Calculations on Co on the Ta site (Co_Ta) in theta-tantalum(III) nitride (P-6m2, #187) with PBEsol (remark: not checked against measurements) yield a lowest principal value of the elastic dipole (positive if it expands the crystal) of -9.4 eV, a middle principal value of the elastic dipole (positive if it expands the crystal) of -5.3 eV and a highest principal value of the elastic dipole (positive if it expands the crystal) of -5.3 eV.